Calculated properties

Task: estimate the HSE06@PBE result for HfZr3O8 in C222 (+3% biaxial strain in the (100) plane).
Answer: calculated min. direct gap 6.171 eV

Q: What does LDA give for ordered GaSb₀.₂₅As₀.₇₅ in #215 (remark: doubtful: the gap is so narrow that the bands may be crossed or inverted)?
A: The calculated min. direct gap is 0.062 eV.
In the lab, GaSb0.25As0.75 (alloy, F-43m) shows a band gap of 1.08 eV (film, 300 K, photoemission).

Task: estimate the PBE+D3(BJ) result for SnPt2S6 in P-3m1.
Answer: calculated min. direct gap 1.109 eV

Q: What does B3PW91 give for PbS (lead sulphide) in #225 (keeping the PbSe lattice)?
A: The calculated min. direct gap is 1.669 eV.
Experimentally, unstrained PbS (rocksalt, Fm-3m) has a smallest direct gap of 0.41 eV (300 K).